compound, space group, system, theory, remark, surface energy [J/m^2]
Fe3NiSi, P213, (111) surface plane, r²SCAN, -, 2.23
Sc6N5, C2/m, (10-1) surface plane, r2SCAN+rVV10, -, 1.58
Fe5Pt3, Cmmm, (221) surface plane, r²SCAN, -, 1.93
Tl24HgZn7Cl40, I-4m2, (100) surface plane, r²SCAN, -, 0.17
Na2AgAl3(P2S6)3, C2, (001) surface plane, r2SCAN+rVV10, -, 0.13
GeSeS, P21/c, (100) surface plane, r²SCAN, -, 0.04
MgTiPt2, Fm-3m, (221) surface plane, r²SCAN, -, 1.45
HgInGaS4, I-4, (211) surface plane, r²SCAN, perhaps lowered by a distortion, 0.44
Mg2MnNb2O8, C2/c, (201) surface plane, r2SCAN+U, -, 1.14
Mg3RhSn, Cmcm, (100) surface plane, PBEsol, -, 1.03
Ca2Ni9Ga, Cmmm, (110) surface plane, r²SCAN, -, 1.67
YSc3O6, P21/m, (30-1) surface, r2SCAN+rVV10, -, 1.42
FeCo6, I4/mmm, (110) surface plane, r²SCAN, -, 2.51
Be2Ge2AsP3, C2, (40-1) surface plane, r²SCAN, -, 1.15
Sr4Zr3TiO12, P-1, (1-10) surface plane, r²SCAN, -, 1.23
BaScCl5, C2/c, (111) surface plane, r²SCAN, perhaps lowered by a distortion, 0.10
MgTiN2, R-3m, (10-14) surface plane, PBEsol, -, 1.19
Ba3MgRu2O9, P63/mmc, (11-22) surface, r²SCAN, -, 1.20
Y2ReAl3, R-3m, (11-20) surface plane, r2SCAN+rVV10, -, 1.76
Zr8N5, C2/m, (010) surface plane, r²SCAN, -, 2.33
Ca2Rh3Zn, R-3m, (0001) surface, r²SCAN, -, 1.31
AgCd2AlO4, I-42m, (100) surface, r²SCAN, -, 1.08
L21 Ni2TaAl, -, "(111) surface plane, spin-restricted", r²SCAN, -, 2.31
NiCu2, P-3m1, (0001) surface plane, r²SCAN, -, 1.65